Compound; Space group; System; Theory; Remark; Enthalpy of formation [eV/atom]
MgSn2Zn9O12; P31m; -; MACE-MPA-0 (machine-learned potential); -; -1.5
orthorhombic dicalcium lead tetraoxide (Ca2PbO4); Pbam; -; PBE; -; -2.2
ZrSn2Se6; -; isolated sheet; PBEsol; -; -0.6
Hf2ZrS2Se4; Cm; sheet, 1 layer; rev-vdW-DF2; doubtful: it includes the strain energy of another functional's geometry; -1.4
TiSiN2O; Cc; -; PBE; doubtful: it includes the strain energy of another functional's geometry; -1.6
orthorhombic Al2In2Sb3N; Cmm2; -; PBEsol; -; -0.1
monoclinic ordered W0.5Mo0.5GeSi; C2/m; -; PET-MAD-S 1.6 (machine-learned potential); -; -0.2
monoclinic ordered Cd0.25Zn0.75S0.75Se0.25; Cm; -; r2SCAN; doubtful: it includes the strain energy of another functional's geometry; -0.9
monoclinic YTaS6; Pm; -; PBE; doubtful: it includes the strain energy of another functional's geometry; -1.0
monoclinic ordered Hf0.2Zr0.4Ti0.4N; C2/m; -; MACE-MPA-0 (machine-learned potential); -; -1.7
monoclinic In2Hf2O7; C2/m; -; SevenNet-0 (machine-learned potential); -; -2.6
orthorhombic Cd3CoS4; Amm2; -; RPBE; doubtful: it includes the strain energy of another functional's geometry; -0.5
tetragonal thallium indium telluride; I4/mcm; -; LDA; doubtful: it includes the strain energy of another functional's geometry; -0.3
Cu5Ag3; I4/mmm; -; PBEsol; -; 0.1
monoclinic ordered Ge1.5Si1.5N4; Pm; -; LDA; doubtful: it includes the strain energy of another functional's geometry; -1.0
tetragonal HgBrI; P-4m2; -; PBE+D3(BJ); -; -0.6